First-principles data

DFT (r2SCAN) gives the ruthenium-vacancy pair (Ru_i–V_Al) in Ni2Al3 in No. 164 (vacancy on the 1a Al site, in a hole beside the vacant site) (remark: not checked against measurements) a formation energy relative to that of Ru on Al's site, at the 1a Al site of -0.83 eV, a formation energy above that of the most favorable Ru site, at the Ni-rich extreme where the formation energy of a native defect falls to zero of 2.38 eV, a formation energy above that of the most favorable Ru site, at the Al-rich extreme where the formation energy of a native defect falls to zero of 3.15 eV and a formation energy relative to the most stable Ru site, at the midpoint of the chemical potential range of 2.71 eV. harmonic transition-state theory on rev-vdW-DF2 predicts that the reaction Cu(CF3C(O)CC(CF3)O)(cod)* → Cu(cod)* + CF3C(O)CC(CF3)O* on Al/Cu-terminated η2-CuAl(001) (axes b < c < a) (cod: 1,5-cyclooctadiene) (remark: this method missed its lab check on barriers) has a log₁₀ of the forward rate constant k_f (s⁻¹) at 200 °C of 10.3, a log₁₀ of the forward rate constant k_f (s⁻¹) at 300 °C of 10.7, a log₁₀ of the forward rate constant k_f (s⁻¹) at 400 °C of 11.0 and a log10 of the site-normalized backward rate constant in s⁻¹ at unit coverages, 300 °C of 3.4.